Simulation summary

We ran HSE03 on a H_i^{×} center in Nb2IrRh (P4/mmm) (supercell of 32 atoms) and found that its density of states within about 0.4 eV of the Fermi level is 0.676 states/eV per atom.
We ran DFT (PBEsol) on a V_Sb^{×} center (site 2 of 3) in La4Ni3Sb8 (Fmm2) (supercell of 30 atoms) and found that its density of states within about 0.4 eV of the Fermi level is 0.566 states/eV per atom.
When NiGa5 (I4/mcm) is calculated with r2SCAN+rVV10 (remark: doubtful), the density of states within about 0.4 eV of the Fermi level is 0.228 states/eV per atom.
We ran DFT (PBEsol) on Y substituting for Hf in Hf4CuSi (P4/mcc) (1 in 16) and found that its density of states within about 0.4 eV of the Fermi level is 0.967 states/eV per atom.
When a V_Al^{×} center (site 1 of 9) in PtNiAl3 (P3m1) (supercell of 45 atoms) is calculated with rev-vdW-DF2, the density of states within about 0.4 eV of the Fermi level is 0.281 states/eV per atom.
We ran HISS on a neutral Si vacancy in Fe13Si3 (Pm-3m) (32-atom cell) and found that its density of states within about 0.4 eV of the Fermi level is 0.244 states/eV per atom, its spin polarisation near the Fermi level is -9.41 %, its net spin moment of the cell is 69.83 μB and its largest spin moment on one atom is 3.166 μB.
When Ca4Y3ScTe8 (R-3m) is calculated with DFT (PBEsol), the density of states within about 0.4 eV of the Fermi level is 0.462 states/eV per atom.
When a neutral Sc-on-Ga antisite in Sc3Co2Ga (P4/mmm) (24-atom cell) is calculated with DFT (PBEsol), the density of states within about 0.4 eV of the Fermi level is 0.758 states/eV per atom, the spin polarisation near the Fermi level is 7.91 % and the largest spin moment on one atom is 0.500 μB.
We ran DFT (LDA) on HfPtNi4 (F-43m) and found that its density of states within about 0.4 eV of the Fermi level is 1.176 states/eV per atom.
When a neutral La-on-Ca antisite in CaLaCo4 (F-43m) (24-atom cell) is calculated with DFT (PBEsol), the density of states within about 0.4 eV of the Fermi level is 1.342 states/eV per atom, the spin polarisation near the Fermi level is -48.59 %, the net spin moment of the cell is 10.15 μB and the largest spin moment on one atom is 0.809 μB.
We ran r2SCAN+D3(BJ)-ATM+SOC on Hf6Ta4Ga5Ge (C2/m) (close pair) and found that its density of states within about 0.4 eV of the Fermi level is 0.422 states/eV per atom.
When La2CoPdC (P4/mmm) is calculated with DFT (PBEsol), the density of states within about 0.4 eV of the Fermi level is 0.549 states/eV per atom.
When Zr4Co3NiBi4 (P-43m) is calculated with hybrid DFT (HSE06), the density of states within about 0.4 eV of the Fermi level is 0.256 states/eV per atom and the energy of mixing from ZrNiBi and ZrCoBi in the F-43m structure is 1.700 meV/atom.
When PtPd9Zn2 (P4/mmm) is calculated with hybrid DFT (HSE06), the density of states within about 0.4 eV of the Fermi level is 0.766 states/eV per atom.
We ran HSE03 on Hf4Zr2C3N3 (Pmm2) and found that its density of states within about 0.4 eV of the Fermi level is 0.216 states/eV per atom.
We ran hybrid DFT (HSE06) on a Li_P^{×} center in LiEuPSe4 (Ama2) (supercell of 28 atoms) and found that its density of states within about 0.4 eV of the Fermi level is 0.207 states/eV per atom, its spin polarisation near the Fermi level is 82.70 %, its net spin moment of the cell is 26 μB and its largest spin moment on one atom is 6.736 μB.